F-covered (7.7 per nm²) rearranged C54-TiSi$_2$(001), starting from the bare surface, 1.57 nm² surface cell
functional: r2SCAN+rVV10
remark: a rebuilt layer, which a real surface needn't reach; from a provisional projection
⟨ICOHP⟩ before modification (intact back bonds to Si and Ti, surface Ti receiving 1 added F): -1.80 eV
post-modification mean ICOHP of intact back-bonds to Si and Ti at surface Ti sites with 1 added F: -1.67 eV